Simulation summary

InGaZnO4 in the amorphous state, O atom (bonded to 1 In and 2 Ga; 3.80 Å from the defect) at interstitial H (charge +1; as a hydroxyl; nearest metals In at 2.4 Å, Zn at 2.5 Å, Zn at 2.6 Å, In at 2.6 Å and Ga at 2.7 Å)
functional: LAK on r2SCAN geometries
remark: such values missed their lab check; a learned potential made the glass; the sign means little, as η is near 1
C_Q (e²qQ/h) of ¹⁷O: -2.78 MHz